{"compound": "NH4(HF)3F", "space_group": "R3c", "method": "r2SCAN+rVV10", "phonon cutoff frequency [cm-1]": 3433, "highest zone-centre LO frequency [cm-1]": 3433, "mean phonon frequency [cm-1]": 1108, "Debye temperature θD from the average phonon frequency [K]": 2126, "width of the widest forbidden frequency range between phonon bands [cm-1]": 1066, "E_ZPE [meV/atom]": 206.1}